compound  space group  case  theory  density of states within about 0.4 eV of the Fermi energy [states/eV per atom]
HfZr₂N₃  #12  -  r2SCAN+D3(BJ)-ATM  0.304
La₄Se₃S  #221  -  PBE  0.621
ZrNi₄As₂  #136  Al atom occupying a Ni lattice site, Al doping level: 12.5%  PBE  0.564
WMo3S8  Pm  -  LDA  0.321
Ti₅Al₂C₃  #166  -  LDA  0.369
Co₂TaNb₅S₁₂  #150  -  LAK  0.309
Hf₂TaNbN₄  #156  -  RPBE  0.266
Ta₅NbC₆  #47  -  PBE  0.313